baddeleyite-type HfO2, N_O–Ca_Hf center, charge +1, spin 1, on the O site with 3 Hf at a mean 2.08 Å, about C1 symmetry, nucleus: Hf with 6 O at 2.04 to 2.20 Å and 1 N at 2.30 Å, 2.3 Å from the atom with the most spin | DD-PBE0 on HSE06 geometries (remark: the isotropic part lacks core polarization) | isotropic hyperfine coupling constant of ¹⁷⁷Hf: 12.2 MHz | dipolar ¹⁷⁷Hf hyperfine coupling constant T (A∥ = a_iso + 2T): 3.55 MHz
α-cristobalite SiO2(101) with a single-silanol density of 4.9 nm⁻², band of the Zn-O stretch of OH bonded to Zn (mixed with the Zn-O stretch of O bonded to Si and Zn; one mode per cell) at the reacting site before the step Zn-O-H* + HfCl4 → Zn-O-HfCl3* + HCl (earlier: ZnMe2 binds at O-H and loses Me as CH4, then H2O replaces the grafted group's Me with OH, releasing CH4), supercell cross-section 1.6 nm² | rev-vdW-DF2 (remark: not checked against measurements; less sure, as it couples to atoms that were held) | IIR per cell (E ⊥ surface): 1.4 km/mol